MgZnO2 [R3m], P = 12 GPa
functional: GGA-PBE
lattice constant a: 3.184 Å
lattice constant c: 15.46 Å
density: 4.467 g/cm³
mean distance to the nearest neighbour: 1.937 Å
shortest distance from Zn to its first shell of neighbours: 1.952 Å
longest distance from Zn to its first shell of neighbours: 1.959 Å

VCrSi2 [P21]
functional: PET-OMat-S (machine-learned potential)
energy of formation: -0.4 eV/atom

monoclinic BaBiO3 [C2/m]
functional: r²SCAN
shortest distance from Bi to its first shell of neighbours: 2.127 Å
longest distance from Bi to its first shell of neighbours: 2.303 Å

cubic WO3
functional: PBE0@PBE
theoretical band gap: 2.8 eV
measured: WO3 (monoclinic): band gap = 2.6 eV (approximate value)

W3MoS8 [P-6m2], uniaxial strain ∥ [1-100]: +1%
functional: GFN1-xTB (tight binding)
volume: 17 Å³/atom

PtS2, 2D slab
functional: GGA-PBEsol
lowest optical phonon at the zone centre (negative if imaginary): 300.1 cm⁻¹

NbMoAl10 [R-3]
functional: SevenNet-0 (machine-learned potential)
volume: 16 Å³/atom

HfTiGe2 [Cmmm], uniaxial strain ∥ [010]: +3%
functional: GGA-PBE
density of states within about 0.2 eV of the Fermi level: 0.505 states/eV per atom
energy relative to the unstrained cell: 3.943 meV/atom
uniaxial stress, positive in tension: 2.625 GPa